First-principles data

the gas-phase reaction TiH(NMe2)3 → Ti(NMe2)2 + HNMe2 | CCSD(T)//PBE0-D3(BJ) (remark: not checked against measurements) | ΔrH(298 K): 275.6 kJ/mol
Sn on Hf's site in free-standing monolayer 1T-HfS2 | HSE06 (remark: a lower bound, as the guest's own compounds aren't counted; not checked against measurements) | E_f(q = 0), Hf-rich, μ_Sn = μ(α-Sn): 4.43 eV | E_f(q = 0), S-rich, μ_Sn = μ(α-Sn): -0.88 eV